Simulation summary

According to PET-OMAD-S+D3(BJ) (machine-learned potential), a neutral Al vacancy (site 2 of 2) in Ga2AlAs3 [Pm] (24-atom cell, from the pure elements) has an energy of formation of 3.42 eV.
At the rev-vdW-DF2 level, a Sb substitutional on Se (SbSe) in Pt₂S₂SeTe [P3m1] (1 in 4) shows an a-axis length of 3.791 Å, a cell length c of 9.715 Å, an avg. dopant–NN distance (3 neighbors) of 2.675 Å and a change in average atomic volume of 0.693 %.
According to PBEsol+D3(BJ), the (100) surface plane of ordered Ge₀.₅Si₀.₅O₂ [Cmmm] (9.2 Å film) (remark: doubtful: it includes the strain energy of another functional's geometry) has a surface energy of 1.90 J/m^2.
At the PBE level, a neutral H interstitial in GaAlNAs [P3m1] (36-atom cell, from the pure elements) shows an energy of formation of -0.04 eV.
At the PBEsol level, a Sn substitutional on In (SnIn) in fluorite-type In₂Pt (1 in 16) shows a substitutional energy of -0.11 eV.
According to PBEsol+U, A-site-ordered perovskite Cu₃O₁₂Sn₄Sr has a largest local spin magnetic moment μ_spin of 0.722 Bohr magnetons.
According to PBEsol, the (110) surface plane of rock-salt AgCl [Fm3̄m] (15.4 Å film) has an ionization potential (IP) of 5.53 eV. In experiments on AgCl (Fm-3m), the ionisation energy is 7.55 eV (UPS).
At the r2SCAN level, Be₃Ti [R3̄m] shows a D(E) averaged from about 0.4 eV below to about 0.4 eV above E_F of 0.335 states/eV per atom, a spin polarisation in the vicinity of the Fermi level of 0.90 % and a largest local spin magnetic moment μ_spin of 0.753 Bohr magnetons.